DFT results

zinc-blende InP, Bi$_{In}$, chemical potentials referenced to the elemental phases by rev-vdW-DF2 with HSE06 band edges (remark: not checked against measurements) → ΔH$_f$ (E$_F$ = E$_{VBM}$ + E$_g$/2) 1.81 eV, lowest-formation-energy charge state at midgap 0.00 e
β-Si3N4 (space group P63/m), Pt on Si's site, with the pure elements as reservoirs by HSE06 (remark: a hybrid suits this metal reservoir poorly; not checked against measurements) → ΔH$_f$ (E$_F$ = E$_{VBM}$ + E$_g$/2) 8.11 eV, lowest-formation-energy charge state at midgap -1 e, defect formation energy of the +1 charge state for E$_F$ at the valence band edge 8.09 eV, defect formation energy of the 0 charge state for E$_F$ at the valence band edge 8.93 eV, defect formation energy of the -1 charge state for E$_F$ at the valence band edge 10.99 eV, defect formation energy of the -2 charge state for E$_F$ at the valence band edge 14.21 eV
3R-MoS$_2$ (space group R3m), Zr$_{Mo}$, chemical potentials referenced to the elemental phases by r2SCAN+rVV10 with HSE06 band edges (remark: not checked against measurements) → ΔH$_f$ (E$_F$ = E$_{VBM}$ + E$_g$/2) -1.18 eV, lowest-formation-energy charge state at midgap -1 e
2H-Se$_2$W (space group P6$_3$/mmc), Au$_{W}$, chemical potentials referenced to the elemental phases by rev-vdW-DF2 with HSE06 band edges (remark: not checked against measurements) → ΔH$_f$ (E$_F$ = E$_{VBM}$ + E$_g$/2) 5.16 eV, lowest-formation-energy charge state at midgap 0.00 e
N$_2$OSi$_2$ (space group Cmc2$_1$), Mo$_{Si}$, chemical potentials referenced to the elemental phases by r2SCAN with HSE06 band edges (remark: not checked against measurements) → ΔH$_f$ (E$_F$ = E$_{VBM}$ + E$_g$/2) 4.62 eV, lowest-formation-energy charge state at midgap 0.00 e
α-Ga$_2$O$_3$ (space group R-3c), Ti$_{Ga}$, chemical potentials referenced to the elemental phases by rev-vdW-DF2 with HSE06 band edges (remark: not checked against measurements) → ΔH$_f$ (E$_F$ = E$_{VBM}$ + E$_g$/2) -4.05 eV, lowest-formation-energy charge state at midgap 1 e
monoclinic O$_2$Zr, Se$_{O}$, 4e lattice site, 3 Zr and 1 O in the nearest-neighbour shell, mean separation 2.21 Å, formation energies referenced to the elements in their standard phases by rev-vdW-DF2 with HSE06 band edges (remark: not checked against measurements) → ΔH$_f$ (E$_F$ = E$_{VBM}$ + E$_g$/2) 6.15 eV, lowest-formation-energy charge state at midgap 0.00 e
ordered In$_{0.75}$Al$_{0.25}$As (space group P-43m), Hf$_{Al}$, atomically ordered alloy, each species in equilibrium with its pure elemental phase by HSE06 (remark: a hybrid suits this metal reservoir poorly; not checked against measurements) → ΔH$_f$ (E$_F$ = E$_{VBM}$ + E$_g$/2) 0.20 eV, lowest-formation-energy charge state at midgap 1 e, defect formation energy of the +1 charge state for E$_F$ at the valence band edge -0.32 eV
wurtzite GaN, Ar$_{i}$, chemical potentials referenced to the elemental phases by rev-vdW-DF2 with HSE06 band edges (remark: a lower state may be missing; not checked against measurements) → ΔH$_f$ (E$_F$ = E$_{VBM}$ + E$_g$/2) 9.56 eV, lowest-formation-energy charge state at midgap 0.00 e
alpha-AlF$_3$ (space group R-3c), In$_{Al}$, chemical potentials referenced to the elemental phases by r2SCAN with HSE06 band edges (remark: not converged with the cell's size; not checked against measurements) → ΔH$_f$ (E$_F$ = E$_{VBM}$ + E$_g$/2) 4.87 eV, lowest-formation-energy charge state at midgap 0.00 e
zinc-blende GaP, H$_{i}$, chemical potentials referenced to the elemental phases by r2SCAN with HSE06 band edges (remark: not checked against measurements) → ΔH$_f$ (E$_F$ = E$_{VBM}$ + E$_g$/2) 1.61 eV, lowest-formation-energy charge state at midgap 1 e
2H-WS2 (space group P63/mmc), N on S's site, with the pure elements as reservoirs by HSE06 (remark: not checked against measurements) → ΔH$_f$ (E$_F$ = E$_{VBM}$ + E$_g$/2) 1.42 eV, lowest-formation-energy charge state at midgap -1 e, defect formation energy of the 0 charge state for E$_F$ at the valence band edge 1.90 eV, defect formation energy of the -1 charge state for E$_F$ at the valence band edge 2.22 eV